Simulation summary

* ordered NaI₀.₂Br₀.₈ (space group I4/mmm): r²SCAN shifted to the HSE06 gap with spin–orbit coupling real part of the refractive index at 589 nm with the electric field perpendicular to c 1.76, index of refraction along c at a wavelength of 589 nm 1.75
* V2Fe2Au (space group P4/mbm): r²SCAN optical absorption per unit volume of a small spherical particle in water between 400 and 700 nm 12 μm²/μm³, optical absorption per unit volume of a small spherical particle in water between 700 and 1350 nm 4.1 μm²/μm³
* Tl₃Mn₂CrTe₆ (space group C2/m): r²SCAN+rVV10 abs(m_spin) on Mn (SOC) 4.20 Bohr magnetons, abs(m_spin) on Cr (SOC) 3.31 Bohr magnetons, total ms (with SOC) 11.35 μB per formula unit
* Hg₂Te₂Cl (space group P1̄): r²SCAN+rVV10 number of electrons in occupied 5d states per Hg atom 9.9, Hg 5d-band center vs. VBM (occupied states) -6.81 eV, number of electrons in occupied 5s states per Te atom 1.9, Te 5s-band center vs. VBM (occupied states) -11.16 eV, number of electrons in occupied 5p states per Te atom 4.4, Te 5p-band center vs. VBM (occupied states) -2.56 eV
* LiAgBi₂S₄ (space group P2/m): r²SCAN shifted to the HSE06 gap with spin–orbit coupling n(589 nm) at 8° from c 4.30, nb(589 nm) 4.56, refractive index at 589 nm nearly normal to the bc plane 4.45
* AuSe3 (space group Pnma): r²SCAN+rVV10 number of electrons in occupied 5d states per Au atom 9.4, occupied Au 5d band centre relative to EF -4.86 eV, number of electrons in occupied 4p states per Se atom 4.2, occupied Se 4p band centre relative to EF -4.05 eV
* Sr₃SiO (space group Imma): r²SCAN+rVV10 hole eff. mass (c direction) 0.16 m_e, hole effective mass along the a axis 0.19 m_e, mh* along b 0.26 m_e
* Nb₁₂Pt₃In (space group Pmmm): r²SCAN hyperbolic bandwidth 0.00 eV, interband ε2 averaged over 800–2500 nm 71